Calculated properties

Crystal; Space group; Case; Theory; Result
BaMnGa2Ge; P4/mmm; -; PBEsol; lowest ω_opt(Γ) (< 0 if imaginary) 101.3 cm^-1
Sc4GaB3O12; P-1; -; r2SCAN; "lowest ω_opt(Γ) (< 0 if imaginary) -120.8 cm^-1; mean electronic dielectric constant ε∞ 3.600; isotropically averaged refractive index n(λ → ∞) 1.897"
Cs2PtF6; Fm-3m; -; PBEsol; lowest ω_opt(Γ) (< 0 if imaginary) 58.90 cm^-1
ordered CdS0.25Se0.75; Pm; under biaxial strain of +1.6% in the (001) plane, other dimensions fixed; PBEsol; lowest ω_opt(Γ) (< 0 if imaginary) 37.01 cm^-1
TaMo5Pt2; P-4m2; -; PBEsol; lowest ω_opt(Γ) (< 0 if imaginary) 60.07 cm^-1
RbLaIn2Cl6; R3; -; SevenNet-l3i5 (machine-learned potential); lowest ω_opt(Γ) (< 0 if imaginary) 19.40 cm^-1
MgZr2Ga; P4/mmm; -; HSE06; lowest ω_opt(Γ) (< 0 if imaginary) 149.0 cm^-1
MgCoSb; F-43m; -; PBEsol; lowest ω_opt(Γ) (< 0 if imaginary) 190.7 cm^-1
PtAuAgZn; P4mm; -; HSE06; lowest ω_opt(Γ) (< 0 if imaginary) 60.68 cm^-1
WPdPt; Cmcm; +3.6% (100) biaxial strain; PBEsol; lowest ω_opt(Γ) (< 0 if imaginary) 71.19 cm^-1
TiNb2CN2; P-3m1; -; PET-OMAD-S (machine-learned potential); lowest ω_opt(Γ) (< 0 if imaginary) 128.7 cm^-1
BeZn3S3Se; R3m; -; r2SCAN; "lowest ω_opt(Γ) (< 0 if imaginary) 51.36 cm^-1; mean electronic dielectric constant ε∞ 5.525; isotropically averaged refractive index n(λ → ∞) 2.350; birefringence n∥ − n⊥ relative to the optic axis 0.021"
Ti5Ga; Cmmm; -; HSE06; lowest ω_opt(Γ) (< 0 if imaginary) 157.7 cm^-1
K2MgSnSe4; I-4; -; r2SCAN; "lowest ω_opt(Γ) (< 0 if imaginary) 46.27 cm^-1; mean electronic dielectric constant ε∞ 4.427; isotropically averaged refractive index n(λ → ∞) 2.104; birefringence n∥ − n⊥ relative to the optic axis -0.065"
In5GaP6; P3m1; -; PBEsol; "lowest ω_opt(Γ) (< 0 if imaginary) 34.80 cm^-1; directionally averaged lattice thermal conductivity κL at 300 K 35.19 W/(m·K); lattice thermal conductivity κ⊥ (normal to c) at 300 K 37.38 W/(m·K); Tr(κL)/3 at 300 K with zero isotopic mass variance 35.55 W/(m·K)"
Zr2InN; P63/mmc; +1.5% biaxial strain in the (0001) plane; HSE06; lowest ω_opt(Γ) (< 0 if imaginary) 66.50 cm^-1
NaInSnO4; I-4; -; SevenNet-l3i5+D3(BJ) (machine-learned potential); lowest ω_opt(Γ) (< 0 if imaginary) 129.6 cm^-1
YScCO; P63mc; -; PBEsol; lowest ω_opt(Γ) (< 0 if imaginary) 77.07 cm^-1
chalcopyrite ZnSiN2; -; -; HISS; lowest ω_opt(Γ) (< 0 if imaginary) 197.0 cm^-1
W2MoSi; Ama2; -; PBEsol; "lowest ω_opt(Γ) (< 0 if imaginary) 111.9 cm^-1; electron-phonon coupling constant λ 0.418; mean free path le of conduction electrons at 300 K 7.629 nm"
Sr3OS2; P-3m1; -; r2SCAN; lowest ω_opt(Γ) (< 0 if imaginary) 82.20 cm^-1
Ti4WCo3; P4/mmm; -; EAM (force field); lowest ω_opt(Γ) (< 0 if imaginary) 82.18 cm^-1
YLaCu; Cmcm; -; WC; lowest ω_opt(Γ) (< 0 if imaginary) 59.25 cm^-1
PbCd4Se5; I-4; -; r2SCAN; lowest ω_opt(Γ) (< 0 if imaginary) 40.60 cm^-1